First-principles data

## HfSSe, 2D slab, +1.5% in-plane biaxial strain
PBE results
lowest optical phonon at the zone centre (negative if imaginary): 103.0 cm⁻¹

## ordered InTe0.5Se0.5, 2D slab
r2SCAN results
lowest optical phonon at the zone centre (negative if imaginary): 35.47 cm⁻¹

## ZrSiO4 in F-43m
PET-MAD-S 1.6 (machine-learned potential) results
lowest optical phonon at the zone centre (negative if imaginary): -31.10 cm⁻¹

## GeSc2Se2Te2 in I-4m2
PET-OMat-S (machine-learned potential) results
lowest optical phonon at the zone centre (negative if imaginary): -88.23 cm⁻¹